Calculated properties

When an O atom (neighbours In at 2.11 Å (which has 5 O), In at 2.14 Å (5 O), In at 2.25 Å (5 O), In at 2.55 Å (5 O); 2.35 Å from the defect) at an O vacancy (charge +2; the missing O was bonded to 3 In; nearest metals In at 2.2 Å, In at 2.3 Å, In at 2.4 Å, Ga at 3.6 Å and Ga at 3.8 Å) in amorphous In-Ga oxide (In:Ga = 3:1) is calculated with r2SCAN meta-GGA (remark: not checked against measurements; a learned potential made the glass; includes a lasting rearrangement of the glass; without the cell's charged background, about 0.2 eV higher per unit of positive charge; with the core hole its sign may differ), the initial-state O 1s core-level shift (CLS) from the mean O binding energy in the defect-free film is 1.01 eV and the initial-state O 1s core-level binding energy shift relative to the same atom in the defect-free structure is 0.78 eV. We ran r2SCAN meta-GGA on an O atom (bonded to 3 In and 1 Ga; 2.99 Å from the defect) at interstitial H (charge -1; as a hydroxyl; nearest metals In at 2.6 Å, Zn at 2.6 Å, In at 2.7 Å, Ga at 2.8 Å and Ga at 3.0 Å) in amorphous multicomponent oxide with In, Ga and Zn cations in a mole ratio of 3:2:1 (remark: not checked against measurements; a learned potential made the glass; it may ionize in a larger cell; metals trap two of the electrons, and in HSE06 such forms are almost never as stable as charge +1; without the cell's charged background, about 0.2 eV higher per unit of positive charge; with the core hole its sign may differ) and found that its initial-state O 1s core-level shift (CLS) from the mean O binding energy in the defect-free film is -0.20 eV and its initial-state O 1s core-level binding energy shift relative to the same atom in the defect-free structure is -0.12 eV. When an O atom (bonded to 3 Ga and 1 Zn; to 2 Ga and 1 Zn without the defect; 3.51 Å from the defect) at interstitial H (charge -1; as a hydroxyl; nearest metals Ga at 2.4 Å, Ga at 2.5 Å, Ga at 2.9 Å, Ga at 3.0 Å and Ga at 3.2 Å) in amorphous Ga-Zn oxide (Ga:Zn = 5:1) is calculated with r2SCAN meta-GGA (remark: not checked against measurements; a learned potential made the glass; metals trap two of the electrons; includes a lasting rearrangement of the glass; without the cell's charged background, about 0.2 eV higher per unit of positive charge; with the core hole its sign may differ), the initial-state O 1s core-level shift (CLS) from the mean O binding energy in the defect-free film is -0.17 eV and the initial-state O 1s core-level binding energy shift relative to the same atom in the defect-free structure is 0.29 eV. When an O atom (bonded to 1 In and 3 Zn; 3.13 Å from the defect) at an O vacancy holding one H (charge -1; as H on metal; the missing O was bonded to 2 In and 2 Zn; nearest metals Zn at 1.8 Å, Zn at 1.9 Å, In at 2.4 Å, In at 3.1 Å and Zn at 3.5 Å) in amorphous multicomponent oxide with In, Ga and Zn cations in a mole ratio of 2:1:3 is calculated with r2SCAN meta-GGA (remark: not checked against measurements; a learned potential made the glass; the structure isn't a minimum in HSE06; it may ionize in a larger cell; metals trap two of the electrons, and in HSE06 such forms are almost never as stable as charge +1; without the cell's charged background, about 0.2 eV higher per unit of positive charge; with the core hole its sign may differ), the initial-state O 1s core-level shift (CLS) from the mean O binding energy in the defect-free film is 0.22 eV and the initial-state O 1s core-level binding energy shift relative to the same atom in the defect-free structure is 0.07 eV. We ran r2SCAN meta-GGA on an O atom (bonded to 3 Ga; 3.35 Å from the defect) at interstitial H (charge +1; as a hydroxyl; nearest metals Ga at 2.4 Å, Ga at 2.5 Å, Zn at 2.9 Å, In at 3.1 Å and Ga at 3.2 Å) in amorphous In-Ga-Zn oxide (In:Ga:Zn = 1:2:1) (remark: not checked against measurements; a learned potential made the glass; without the cell's charged background, about 0.2 eV higher per unit of positive charge; with the core hole its sign may differ) and found that its initial-state O 1s core-level shift (CLS) from the mean O binding energy in the defect-free film is 0.83 eV and its initial-state O 1s core-level binding energy shift relative to the same atom in the defect-free structure is 0.30 eV. We ran r2SCAN meta-GGA on an O atom (bonded to 2 In and 2 Ga; to 1 In and 2 Ga without the defect; 3.45 Å from the defect) at an O vacancy (charge +2; the missing O was bonded to 1 In and 2 Ga; nearest metals Ga at 2.6 Å, In at 2.6 Å, Ga at 2.8 Å, Ga at 3.0 Å and Ga at 3.2 Å) in amorphous In-Ga-Zn oxide (In:Ga:Zn = 1:4:1) (remark: not checked against measurements; a learned potential made the glass; without the cell's charged background, about 0.2 eV higher per unit of positive charge; with the core hole its sign may differ) and found that its initial-state O 1s core-level shift (CLS) from the mean O binding energy in the defect-free film is 0.09 eV and its initial-state O 1s core-level binding energy shift relative to the same atom in the defect-free structure is 0.40 eV. We ran r2SCAN meta-GGA on an O atom (bonded to 2 Ga and 1 Zn; 3.08 Å from the defect) at interstitial H (charge +1; as a hydroxyl; nearest metals Ga at 2.5 Å, Zn at 2.6 Å, Ga at 3.2 Å, Zn at 3.3 Å and Ga at 3.3 Å) in amorphous Ga-Zn oxide (Ga:Zn = 2:1) (remark: not checked against measurements; a learned potential made the glass; includes a lasting rearrangement of the glass; without the cell's charged background, about 0.2 eV higher per unit of positive charge; with the core hole its sign may differ) and found that its initial-state O 1s core-level shift (CLS) from the mean O binding energy in the defect-free film is 0.64 eV and its initial-state O 1s core-level binding energy shift relative to the same atom in the defect-free structure is 0.22 eV. When an O atom (neighbours In at 2.10 Å (which has 5 O), In at 2.17 Å (6 O), In at 2.24 Å (6 O), In at 2.26 Å (6 O)) in a-In-Zn-O (cation ratio In:Zn = 5:1) (sample 4, generated by quenching, no defect introduced) is calculated with r2SCAN meta-GGA (remark: not checked against measurements; a learned potential made the glass), the initial-state O 1s core-level shift (CLS) from the mean O binding energy in the defect-free film is 0.00 eV. When an O atom (neighbours Ga at 1.89 Å (which has 4 O), Ga at 1.89 Å (4 O), In at 2.27 Å (5 O), In at 2.28 Å (6 O); 2.49 Å from the defect) at an O vacancy (charge +2; the missing O was bonded to 3 In and 1 Ga; nearest metals Ga at 2.3 Å, In at 2.6 Å, In at 2.6 Å, In at 2.6 Å and Zn at 2.7 Å) in amorphous multicomponent oxide with In, Ga and Zn cations in a mole ratio of 4:1:1 is calculated with r2SCAN meta-GGA (remark: not checked against measurements; a learned potential made the glass; without the cell's charged background, about 0.2 eV higher per unit of positive charge; with the core hole its sign may differ), the initial-state O 1s core-level shift (CLS) from the mean O binding energy in the defect-free film is 0.89 eV and the initial-state O 1s core-level binding energy shift relative to the same atom in the defect-free structure is 0.47 eV. We ran r2SCAN meta-GGA on an O atom (bonded to 1 Ga and 2 Zn; 2.57 Å from the defect) at interstitial H (charge -1; as H on metal; nearest metals Zn at 1.6 Å, Zn at 1.6 Å, Zn at 2.8 Å, Zn at 2.9 Å and Zn at 3.2 Å) in a-Ga-Zn-O (cation ratio Ga:Zn = 1:5) (remark: not checked against measurements; a learned potential made the glass; usually not the lowest form at this charge; includes a lasting rearrangement of the glass; without the cell's charged background, about 0.2 eV higher per unit of positive charge; with the core hole its sign may differ) and found that its initial-state O 1s core-level shift (CLS) from the mean O binding energy in the defect-free film is -0.31 eV and its initial-state O 1s core-level binding energy shift relative to the same atom in the defect-free structure is 0.06 eV. When an O atom (bonded to 2 Ga and 1 Zn; 2.28 Å from the defect) at an O vacancy (charge +2; the missing O was bonded to 1 Ga and 2 Zn; nearest metals Zn at 1.9 Å, Ga at 2.4 Å, Zn at 2.4 Å, Ga at 2.7 Å and Zn at 2.8 Å) in a-Ga-Zn-O (cation ratio Ga:Zn = 1:1) is calculated with r2SCAN meta-GGA (remark: not checked against measurements; a learned potential made the glass; without the cell's charged background, about 0.2 eV higher per unit of positive charge; with the core hole its sign may differ), the initial-state O 1s core-level shift (CLS) from the mean O binding energy in the defect-free film is -0.28 eV and the initial-state O 1s core-level binding energy shift relative to the same atom in the defect-free structure is 0.24 eV. When an O atom (bonded to 3 In; 3.56 Å from the defect) at an O vacancy (charge 0; the missing O was bonded to 2 In and 1 Ga; nearest metals Ga at 1.5 Å, In at 1.9 Å, In at 2.4 Å, In at 3.2 Å and Ga at 3.3 Å) in a-In-Ga-O (cation ratio In:Ga = 2:1) is calculated with r2SCAN meta-GGA (remark: not checked against measurements; a learned potential made the glass; with the core hole its sign may differ), the initial-state O 1s core-level shift (CLS) from the mean O binding energy in the defect-free film is -0.48 eV and the initial-state O 1s core-level binding energy shift relative to the same atom in the defect-free structure is -0.03 eV.